DFT results

Formula	Space group	Case	Method	Remark	Result
Hf₃Nb₂Mo₃C₄	P3m1	Ta(Nb) (next to 3 Hf, 3 Mo and 6 Nb), doped with 16.7% tantalum	r2SCAN+SOC	-	density of states within about 0.4 eV of the Fermi energy 0.674 states/eV per atom
TaMnCoGa	F-43m	Fe substituting for Co, 1 in 8	DFT (r2SCAN)	-	substitution energy 0.48 eV
Au₇CuSn₈	P-3m1	Au(Sn)⁰ (site 3 of 4), pure-element reservoirs, 48-atom supercell	DFT (LDA)	doubtful: it includes the strain energy of another functional's geometry	formation energy 0.97 eV
CaIrO3-type NaNiF₃	-	V(F)⁰ (site 1 of 2), cell size N_atoms = 30	hybrid DFT (HSE06)	not the ground state	calculated HOMO-LUMO gap 1.948 eV; total magnetic moment per cell 11 μB; largest local magnetic moment (spin contribution) 1.787 μB
SrHfPt(100)	P4/nmm	4.7 Å thin film	hybrid DFT (HSE06)	-	density of states within about 0.2 eV of the Fermi energy 0.509 states/eV per atom
Ag₂Al	P-62m	Ag(Al)⁰ (site 1 of 2), in the aluminum-rich limit, using a cell of 27 atoms	DFT (PBEsol)	doubtful	formation energy 0.19 eV
Y₅Bi₄Te(110)	I4/m	13.9 Å thin film	hybrid DFT (HSE06)	-	E_vac − EF 3.50 eV
FePt₂	P6₃/mmc	-	DFT (r2SCAN)	-	density of states within about 0.2 eV of the Fermi energy 0.636 states/eV per atom; spin polarisation near the Fermi level -51.27 %; largest local magnetic moment (spin contribution) 3.412 μB